- bixbyite O3Y2, complex formed by an O self-interstitial and an O self-interstitial, charge -1, spin 1/2, about C1 symmetry, nucleus: Y with 7 O at 2.26 to 2.36 Å, 2.26 Å from the atom with the most spin: PBEsol on HSE06 geometries (remark: this charge is never the stable one; the isotropic part lacks core polarization) ⁸⁹Y isotropic hyperfine coupling constant 6.22 MHz, axial component b of the ⁸⁹Y hyperfine tensor (where A∥ = a + 2b) -0.62 MHz